DFT results

[DFT-r2SCAN] K2BiTaO6 in Cmmm: volume = 13.5 Å³/atom
[DFT-HSE06] Li4TiO4 in P4/nmm: volume = 12.2 Å³/atom
[DFT-r2SCAN] NiBeSi in P4/nmm: volume = 10.6 Å³/atom
[r2SCAN+rVV10] GeAsF7 in R3m: volume = 16.5 Å³/atom